VTi2ZrC4 (Pmmm) by GFN1-xTB (tight binding) → lowest Γ-point phonon frequency excluding acoustic modes (imaginary reported as negative) 193.2 cm⁻¹
GeSi2 (P3m1), -0.8% biaxial strain in the (11-20) plane by GFN1-xTB (tight binding) → lowest Γ-point phonon frequency excluding acoustic modes (imaginary reported as negative) 61.73 cm⁻¹